PBEsol predicts that a neutral vacant S site (next to 2 Mo and 1 Ta) in orthorhombic Mo1 S8 Ta2 Zr1 in Pmm2, #25 (calculated in a cell of 24 atoms) has a DOS within ~0.4 eV of E$_{F}$ of 0.468 states/eV per atom, a total magnetization of the cell of 0.001 μB and a largest local magnetic moment (spin contribution) of 0.001 μB.
optB86b-vdW gives Al-site Ga in cubic Al1 Pt7 in Fm-3m, #225 (1-in-4 replacement) (remark: doubtful: it includes the strain energy of another functional's geometry) a ΔE$_{sub}$ of 0.89 eV.
LDA gives a neutral vacant P site (5-fold site) in orthorhombic Cu4 La3 P4 in Immm, #71 (calculated in a cell of 33 atoms) a DOS within ~0.4 eV of E$_{F}$ of 0.409 states/eV per atom.
r²SCAN predicts that Mn-site Fe in monoclinic Mn1 Na2 S4 Ti1 in P2/m, #10 (1-in-4 replacement) (remark: doubtful) has a spin polarization around the Fermi energy of 36.96 % and a total magnetization of the cell of 0.767 μB.
HSE06 gives Zn-site Fe (site 3 of 6) in triclinic S1 Se7 Zn8 in P1, #1 (1-in-24 replacement) a theoretical maximum gap around the Fermi energy of 2.410 eV, a theoretical energy separation between the highest filled and lowest empty states of 2.410 eV, a total magnetization of the cell of 4 μB and a largest local magnetic moment (spin contribution) of 3.588 μB.
PET-OMat-S (machine-learned potential) gives the (11-20) facet of hexagonal C1 Sn1 Y2 in P6$_{3}$/mmc, #194 (film thickness 3.6 Å) (remark: doubtful) a specific surface energy of 0.84 J m⁻².
r²SCAN predicts that a (10-10) film of Hf6ZnSn2 (about 13 Å thick (on the ordered crystal's own axes), with In for the outermost Sn) (remark: doubtful: the average over energy may be far from the value at the Fermi level itself, and can even change the other way) has a DOS within ~0.2 eV of E$_{F}$ of 1.141 states/eV per atom.
PBEsol gives CaAu2Al in R-3m (remark: without LO-TO splitting) a highest-frequency Γ mode without LO–TO splitting of 278 1/cm.
r²SCAN predicts that Ta-site La in D022 TaAl$_{3}$ in I4/mmm, #139 (1-in-9 replacement) has a DOS within ~0.4 eV of E$_{F}$ of 0.210 states/eV per atom.
r²SCAN gives the (001) facet of monoclinic P4 V1 in C2/m, #12 (film thickness 9.8 Å) a theoretical VBM–CBM gap of 0.00 eV.
r2SCAN+SOC predicts that Ge-site As in trigonal Ge1 Si9 Sn2 in P3m1, #156 (1-in-4 replacement) has a DOS within ~0.4 eV of E$_{F}$ of 0.144 states/eV per atom.
PBEsol predicts that neutral N in an interstitial position in tetragonal Al1 Ta2 in I4$_{1}$/amd, #141 (24-atom supercell, Al-rich conditions) has a ΔE$_{f}$ of -1.74 eV.
PET-OMat-S (machine-learned potential) gives VCu3O6 in Cmc21 a K$_{0}$ of 42 GPa.
bond-order (force field) predicts that cubic Cd4 Se3 Te1 in P-43m, #215 has an atomic volume of 29.1 Å3/atom.
r²SCAN gives Lu substituting for Y in YPtSi in Pnma (1 in 8) a DOS within ~0.4 eV of E$_{F}$ of 0.364 states/eV per atom.
r2SCAN+D3(BJ) predicts that Zn substituting for Al (4-fold site) in Ca2Al2O5 in Fmmm (1 in 8) (remark: doubtful: the moment doesn't fit the electron count, so bands are partly filled on this k-mesh) has a total magnetization of the cell of 0.778 μB and a largest local magnetic moment (spin contribution) of 0.074 μB.
BEEF-vdW predicts that tetragonal In1 O4 P1 in I-4, #82 has a theoretical direct band gap of 3.831 eV.
BEEF-vdW gives orthorhombic Ag2 Cu2 Pd5 Sn3 in Imm2, #44 (remark: doubtful: it includes the strain energy of another functional's geometry) a formation enthalpy of -0.24 eV atom⁻¹.
r²SCAN predicts that the (100) facet of tetragonal Fe1 Pt4 in I4/m, #87 (film thickness 6.1 Å) has an average distance from each atom to its closest neighbor of 2.645 Å, a vertical distance between the film's topmost and bottommost nuclei of 5.183 Å and a shortest interatomic distance of 2.631 Å.
SevenNet-0 (machine-learned potential) predicts that hexagonal Au1 In1 Zr1 in P6$_{3}$/mmc, #194 (remark: without LO-TO splitting) has a highest-frequency Γ mode without LO–TO splitting of 136 1/cm.
PBEsol gives tetragonal Mg1 P1 Rb1 in P4/nmm, #129 an electron effective mass m* of 0.18 mₑ.
r²SCAN predicts that a neutral vacant K site (site 2 of 2) in rhombohedral K2 O6 Sn1 Te1 in R3, #146 (calculated in a cell of 40 atoms) has an average outward displacement of the defect's nearest neighbors of 0.005 Å and a maximum host-atom displacement of 0.364 Å.
PBEsol gives a (100) film of KCuO2 (about 9 Å thick, with Na for the outermost K) an E$_{vac}$ − E$_{VBM}$ of 4.53 eV.
PBEsol gives rhombohedral H6 Ni1 Sr1 in R-3m, #166 a wavenumber of the lowest-lying optical phonon at the Brillouin zone centre (negative if imaginary) of 110.9 1/cm.
PET-OMAD-S (machine-learned potential) predicts that monoclinic Ge1 Hg2 S2 Si1 in Pc, #7 has a G$_{VRH}$ of 12.89 GPa, an E$_{VRH}$ of 32.98 GPa, a maximum phonon frequency at Γ (simulation cell) of 344.0 1/cm, a mixing energy relative to HgGeS and HgSiS in the Pmn21 structure of -1.762 meV/atom, a polycrystalline Poisson's ratio ν (Hill average) of 0.280 and an aggregate compressional wave velocity V$_{P}$ of 2.393 km s⁻¹.
PET-OMat-S (machine-learned potential) predicts that Mn-site Mo (next to 4 Co and 4 Mn) in inverse Heusler Mn$_{2}$CoGa in F-43m, #216 (1-in-16 replacement) has a ΔE$_{sub}$ of 0.20 eV.
PBEsol predicts that tetragonal Ge1 K2 Mg1 Se4 in I-42m, #121 has a wavenumber of the lowest-lying optical phonon at the Brillouin zone centre (negative if imaginary) of 78.59 1/cm.
r2SCAN+D3(BJ)-ATM predicts that Si-site Mo in cubic perovskite SrSiO$_{3}$ (1-in-8 replacement) (remark: doubtful: differences from other cells or methods may come from unequal k-meshes, smearings or other settings) has a largest local magnetic moment (spin contribution) of 1.217 μB.
optPBE-vdW predicts that a neutral Ga-on-Zn antisite in Ca2LaZn2Ga2 in R-3m (28-atom cell) has a DOS within ~0.4 eV of E$_{F}$ of 0.595 states/eV per atom.
PBEsol predicts that Ga substituting for In in TaNbIn in I4mm (1 in 9) has a DOS within ~0.4 eV of E$_{F}$ of 0.826 states/eV per atom.
HSE06 predicts that the (100) facet of orthorhombic Ag3 As1 S4 in Pmn2$_{1}$, #31 (film thickness 3.9 Å) has an EA of 3.43 eV.
HSE06 predicts that Nb-site Ta in orthorhombic Mo1 Nb1 W4 in Amm2, #38 (1-in-6 replacement) has a DOS within ~0.4 eV of E$_{F}$ of 0.328 states/eV per atom.